1. N on O's site with added H near the interface of amorphous Al2O3 on amorphous InGaZn4O7, 2.2 Å into the amorphous InGaZn4O7 from interface 1: r²SCAN (remark: one site in one model; not checked against measurements) energy to release H to an interstitial site 6.9 Å into amorphous InGaZn4O7, Fermi level at mid-gap of amorphous InGaZn4O7 0.22 eV, H dissociation energy to interstitial H 6.9 Å into a-InGaZn4O7, EF at the CBM of a-InGaZn4O7 0.58 eV